Y4PNSe2 (P2/m) / r²SCAN / interband contribution to ε_2 at 3 eV 5.0 / interband contribution to ε_2 at 5 eV 7.7
Ir2 Pt1 V3 (P4/mmm) / r²SCAN / interband contribution to ε_2 at 0.5 eV 38 / interband contribution to ε_2 at 0.75 eV 32 / interband contribution to ε_2 at 1 eV 34 / interband contribution to ε_2 at 1.25 eV 38 / interband contribution to ε_2 at 1.5 eV 38 / interband contribution to ε_2 at 2 eV 37